First-principles data

BiAlPAs [Cc]; HSE06; hole effective mass mh* harmonically averaged over directions 0.345 m0; Hill-averaged shear modulus GH 23.70 GPa; modulus of elasticity (Hill average) 61.31 GPa; Hill-averaged Poisson ratio 0.294; longitudinal sound speed in the polycrystalline material 3.790 km s⁻¹; polycrystalline shear wave velocity 2.049 km s⁻¹
K2LiInBr2Cl4 [P1]; PBEsol (remark: doubtful); hole effective mass mh* harmonically averaged over directions 6.759 m0
InGa2Al3P6 [P-4m2]; LAK; hole effective mass mh* harmonically averaged over directions 0.346 m0
HgZrF6 [R-3]; PBEsol (remark: doubtful); hole effective mass mh* harmonically averaged over directions 1.120 m0
Sc2MgSe4 [R3m]; r2SCAN; hole effective mass mh* harmonically averaged over directions 0.445 m0
SrSnS2 [R-3m]; PBEsol; hole effective mass mh* harmonically averaged over directions 0.333 m0; Hill-averaged shear modulus GH 30.92 GPa; modulus of elasticity (Hill average) 78.57 GPa; C11 93.73 GPa; C12 30.24 GPa
CaBi2S4 [R-3m]; rVV10; hole effective mass mh* harmonically averaged over directions 0.537 m0; Hill-averaged shear modulus GH 24.31 GPa; modulus of elasticity (Hill average) 60.93 GPa; C11 93.61 GPa; C12 27.84 GPa
Mg4ZnCdO6 [C2/m]; r2SCAN; hole effective mass mh* harmonically averaged over directions 1.066 m0; maximum zone-centre vibrational frequency of the computational cell 627.3 cm-1; mixing energy relative to Mg2CdO3 and Mg2ZnO3 in the P-3m1 structure 19.98 meV per atom
HgTlInSnI4 [Cm]; HSE06 (remark: doubtful); hole effective mass mh* harmonically averaged over directions 0.667 m0
Mn3ZnS2Te2 [Pm]; r2SCAN+rVV10; hole effective mass mh* harmonically averaged over directions 0.860 m0; largest atomic spin magnetic moment 4.430 μ_B
Zn4S2SeTe [P-4m2]; r2SCAN (remark: doubtful); hole effective mass mh* harmonically averaged over directions 0.480 m0
RbSc2Cl7 [Cmmm]; r2SCAN+D3(BJ)-ATM (remark: doubtful); hole effective mass mh* harmonically averaged over directions 2.105 m0
In4GaAl3As8 [P-4m2]; r2SCAN; hole effective mass mh* harmonically averaged over directions 0.147 m0
Pb4CdS5 [I4]; LDA; hole effective mass mh* harmonically averaged over directions 0.297 m0
Ba3PtO4 [I4/mmm]; GAM (remark: doubtful); hole effective mass mh* harmonically averaged over directions 3.030 m0
ordered InTe0.5S0.5 [Pmn2_1]; PBEsol; hole effective mass mh* harmonically averaged over directions 0.433 m0; Hill-averaged shear modulus GH 17.57 GPa; modulus of elasticity (Hill average) 43.91 GPa; Hill-averaged Poisson ratio 0.249; longitudinal sound speed in the polycrystalline material 2.985 km s⁻¹